Simulation summary

## hexagonal Sr3PtAl3Sn2 in P-62m, No. 189
LDA (VWN) results
electronic DOS in a window of about ±0.4 eV centered on the Fermi energy: 0.462 states/eV per atom

## MgLa2MoO6 in R-3, neutral O vacancy, 30-atom cell
r2SCAN meta-GGA results
maximum host-atom displacement Δr_max: 0.409 Å

## Co8Al3B in P422
r2SCAN meta-GGA results
mass density: 6.920 g/cm3
average nearest-neighbor distance: 2.232 Å
cell length a: 5.262 Å
unit cell dimension c: 4.881 Å
average nearest-neighbor distance around B (CN = 10): 2.237 Å
average nearest-neighbor distance around Al (CN = 10): 2.394 Å

## triclinic Mg4ZnSTe4 in P1, No. 1
SevenNet-l3i5 (machine-learned potential) results
θ_D from elastic constants: 214.3 K

## tetragonal PdAu6Cu in P4/mmm, No. 123, neutral O interstitial defect (O_i), 32-atom simulation cell
r2SCAN meta-GGA results
maximum host-atom displacement Δr_max: 0.352 Å

## (10-10) hexagonal PtAg5 surface in P-62m, No. 189, thickness t = 17.0 Å
DFT-LDA results
E_vac − E_F: 4.48 eV

## monoclinic Zr3TiMo4Ge4 in Pm, No. 6
DFT-LDA results
electronic DOS in a window of about ±0.4 eV centered on the Fermi energy: 0.522 states/eV per atom

## Ga5P4Sb in Cm, (010) surface, 7.9 Å film
HSE12 results
computed energy gap: 2.01 eV

## tetragonal CaLa9Y2 in P4/mmm, No. 123, neutral missing Y atom (V_Y), supercell size: 24 atoms, reference: pure elements
r2SCAN+SOC results
remark: doubtful: it includes the strain energy of another functional's geometry
formation enthalpy: 1.25 eV

## tetragonal Y4Co4InGa in P4/m, No. 83
DFT-LDA results
computed energy gap: 0.00 eV

## LiO in C2/m, Mg substituting for Li, 4.17% Mg
mTASK results
total magnetization of the cell: 1 μ_B
highest spin moment of any atom: 0.480 μ_B

## monoclinic YSc4AlN6 in C2/m, No. 12, neutral Al-on-Sc antisite defect (Al_Sc) (site 2 of 2), supercell size: 36 atoms, reference: pure elements
DFT-LDA results
remark: doubtful: it includes the strain energy of another functional's geometry
formation enthalpy: 2.13 eV